Formula & Symmetry & Case & Theory & Remark & Result \\
\hline
tetragonal Mg$_2$YPd$_2$ & I4/mmm & - & r2SCAN+SOC & - & electronic DOS in a window of about ±0.2 eV centered on the Fermi energy 0.480 states/eV per atom \\
Ca4AuCu & I422 & - & r2SCAN meta-GGA & - & electronic DOS in a window of about ±0.2 eV centered on the Fermi energy 0.678 states/eV per atom \\
tetragonal YZnGa$_5$ & P4/mmm & - & DFT (PBEsol) & - & electronic DOS in a window of about ±0.2 eV centered on the Fermi energy 0.300 states/eV per atom; polycrystalline shear modulus in the Voigt-Reuss-Hill approximation 28.46 GPa; Hill-averaged Young's modulus 75.22 GPa; single-crystal elastic constant C11 100.9 GPa; single-crystal elastic constant C12 45.08 GPa; single-crystal elastic constant C13 58.26 GPa \\
cubic TaNbCo$_6$ & Fm-3m & +2% biaxial strain in the (110) plane & r2SCAN meta-GGA & - & electronic DOS in a window of about ±0.2 eV centered on the Fermi energy 0.751 states/eV per atom; total energy per atom referenced to zero strain 15.36 meV per atom; ⟨σ$_∥$⟩ (tension positive) 10.13 GPa \\
InPd5As & P4/mmm & - & HSE06 hybrid DFT & - & electronic DOS in a window of about ±0.2 eV centered on the Fermi energy 0.139 states/eV per atom \\
trigonal Ta$_3$RuVN$_5$ & P3m1 & - & r2SCAN meta-GGA & - & electronic DOS in a window of about ±0.2 eV centered on the Fermi energy 0.387 states/eV per atom \\
monoclinic Nb$_5$Pt & C2/m & - & HSE06 hybrid DFT & - & electronic DOS in a window of about ±0.2 eV centered on the Fermi energy 0.572 states/eV per atom; polycrystalline shear modulus in the Voigt-Reuss-Hill approximation 66.44 GPa; Hill-averaged Young's modulus 180.1 GPa; isotropic Poisson ratio (VRH) 0.355; polycrystalline longitudinal sound velocity 5.295 km/s; isotropic aggregate V$_S$ 2.510 km/s \\
orthorhombic CuP & Cmcm & - & HSE12s+SOC & doubtful & electronic DOS in a window of about ±0.2 eV centered on the Fermi energy 0.286 states/eV per atom; mean magnitude of the group velocity on the Fermi surface 8.867 10⁵ m/s \\
orthorhombic Cr$_2$FeAl & Pmmm & - & SCAN+rVV10 & doubtful & electronic DOS in a window of about ±0.2 eV centered on the Fermi energy 0.400 states/eV per atom; mean magnitude of the group velocity on the Fermi surface 3.104 10⁵ m/s; DOS spin polarization near E$_F$ -34.42 %; largest atomic spin magnetic moment 2.766 μ_B \\
hexagonal WMoSi$_2$ & P-6m2 & - & r2SCAN meta-GGA & - & electronic DOS in a window of about ±0.2 eV centered on the Fermi energy 0.324 states/eV per atom; mean magnitude of the group velocity on the Fermi surface 4.710 10⁵ m/s; orientationally averaged unscreened plasma frequency 3.786 eV; basal-plane Drude plasma energy ħω_p 3.651 eV; Drude ħω_p (c-axis component) 4.043 eV; ρ × λ (directional average) 17.64 10⁻¹⁶ Ω m² \\
orthorhombic TiMoZnAl & Pmmm & - & DFT (PBEsol) & - & electronic DOS in a window of about ±0.2 eV centered on the Fermi energy 0.513 states/eV per atom; mean magnitude of the group velocity on the Fermi surface 4.190 10⁵ m/s; polycrystalline shear modulus in the Voigt-Reuss-Hill approximation 80.24 GPa; Hill-averaged Young's modulus 205.7 GPa; orientationally averaged unscreened plasma frequency 4.646 eV; ρ × λ (directional average) 11.67 10⁻¹⁶ Ω m² \\
CaGe & Cmcm & - & r2SCAN+SOC & - & electronic DOS in a window of about ±0.2 eV centered on the Fermi energy 0.365 states/eV per atom \\
LaIrGa5 & P4/mmm & - & HSE06 hybrid DFT & - & electronic DOS in a window of about ±0.2 eV centered on the Fermi energy 0.274 states/eV per atom; polycrystalline shear modulus in the Voigt-Reuss-Hill approximation 58.54 GPa; Hill-averaged Young's modulus 145.0 GPa; single-crystal elastic constant C11 187.5 GPa; single-crystal elastic constant C12 36.63 GPa; single-crystal elastic constant C13 51.99 GPa \\
tetragonal BaLaCuO$_4$ & I4mm & +1% biaxial strain in the (001) plane & HSE06 hybrid DFT & doubtful: it relaxed to a cell whose proportions differ from the given one's by over 8% & electronic DOS in a window of about ±0.2 eV centered on the Fermi energy 0.271 states/eV per atom; total energy per atom referenced to zero strain 1.349 meV per atom; ⟨σ$_∥$⟩ (tension positive) 1.597 GPa \\
orthorhombic CaLaAuCu & Amm2 & - & r2SCAN+rVV10 & - & electronic DOS in a window of about ±0.2 eV centered on the Fermi energy 0.700 states/eV per atom; mean magnitude of the group velocity on the Fermi surface 4.156 10⁵ m/s \\
tetragonal ScAg$_2$Ga & P4/mmm & - & r2SCAN meta-GGA & - & electronic DOS in a window of about ±0.2 eV centered on the Fermi energy 0.397 states/eV per atom; mean magnitude of the group velocity on the Fermi surface 5.731 10⁵ m/s; orientationally averaged unscreened plasma frequency 4.886 eV; basal-plane Drude plasma energy ħω_p 5.475 eV; Drude ħω_p (c-axis component) 3.414 eV; ρ × λ (directional average) 14.70 10⁻¹⁶ Ω m² \\
AuBiTe2 & R-3m & - & AM05 & - & electronic DOS in a window of about ±0.2 eV centered on the Fermi energy 0.404 states/eV per atom; mean magnitude of the group velocity on the Fermi surface 8.276 10⁵ m/s \\
tetragonal LaZnGa$_2$Al$_4$ & P4/mmm & - & optB86b-vdW & - & electronic DOS in a window of about ±0.2 eV centered on the Fermi energy 0.350 states/eV per atom \\
tetragonal YAu$_2$Ga$_2$ & I4/mmm & - & MS-B86bl & - & electronic DOS in a window of about ±0.2 eV centered on the Fermi energy 0.447 states/eV per atom \\
orthorhombic PdAgO$_2$ & Pmna & - & HSE12s+SOC & doubtful: a missing or small moment may come from starting with too little spin, or none & electronic DOS in a window of about ±0.2 eV centered on the Fermi energy 0.309 states/eV per atom \\
Ta3Ni & Pm-3n & on the lattice of V3Ni & r2SCAN meta-GGA & - & electronic DOS in a window of about ±0.2 eV centered on the Fermi energy 0.787 states/eV per atom; largest atomic spin magnetic moment 0.000 μ_B \\
orthorhombic ReIr$_5$ & Cmmm & +3% biaxial strain in the (001) plane, other dimensions held & r2SCAN+SOC & - & electronic DOS in a window of about ±0.2 eV centered on the Fermi energy 0.812 states/eV per atom; total energy per atom referenced to zero strain 63.72 meV per atom; ⟨σ$_∥$⟩ (tension positive) 21.92 GPa \\
WMoRu2 & I4/mmm & - & DFT-LDA & - & electronic DOS in a window of about ±0.2 eV centered on the Fermi energy 0.989 states/eV per atom; mean magnitude of the group velocity on the Fermi surface 5.816 10⁵ m/s \\
hexagonal BaZnGe & P6$_3$/mmc & - & r2SCAN+rVV10 & - & electronic DOS in a window of about ±0.2 eV centered on the Fermi energy 0.199 states/eV per atom \\
orthorhombic Y$_2$Ru$_2$Zn & Immm & - & DFT (PBEsol) & - & electronic DOS in a window of about ±0.2 eV centered on the Fermi energy 0.848 states/eV per atom \\
rhombohedral TiVC$_2$ & R-3m & - & LAK & - & electronic DOS in a window of about ±0.2 eV centered on the Fermi energy 0.414 states/eV per atom; mean magnitude of the group velocity on the Fermi surface 4.291 10⁵ m/s \\
orthorhombic MgScTiCSn & Pmmm & +2.25% uniaxial strain along [010], other dimensions held & r2SCAN+rVV10 & - & electronic DOS in a window of about ±0.2 eV centered on the Fermi energy 0.559 states/eV per atom; total energy per atom referenced to zero strain 5.129 meV per atom; uniaxial stress σ (positive in tension) 4.152 GPa \\
orthorhombic Pd$_2$Al & Cmc2$_1$ & on the lattice of Au2Al & LAK & - & electronic DOS in a window of about ±0.2 eV centered on the Fermi energy 0.335 states/eV per atom \\
rhombohedral Ba$_2$CoAl & R3m & on the lattice of Ba2CoGa & PBEsol+SOC & - & electronic DOS in a window of about ±0.2 eV centered on the Fermi energy 1.146 states/eV per atom \\
trigonal RhAuSn$_2$ & P-3m1 & on the lattice of NiAuSn2 & HSE12 & - & electronic DOS in a window of about ±0.2 eV centered on the Fermi energy 0.301 states/eV per atom; mean magnitude of the group velocity on the Fermi surface 12.14 10⁵ m/s \\
tetragonal tantalum monoxide (TaO) & P4/nmm & +2.4% uniaxial strain along [001] & AM05 & - & electronic DOS in a window of about ±0.2 eV centered on the Fermi energy 0.612 states/eV per atom; mean magnitude of the group velocity on the Fermi surface 4.162 10⁵ m/s; total energy per atom referenced to zero strain 5.154 meV per atom; uniaxial stress σ (positive in tension) 5.490 GPa \\
tetragonal YZrP$_2$ & P4/mmm & - & OFR2 & - & electronic DOS in a window of about ±0.2 eV centered on the Fermi energy 0.341 states/eV per atom; mean magnitude of the group velocity on the Fermi surface 7.170 10⁵ m/s \\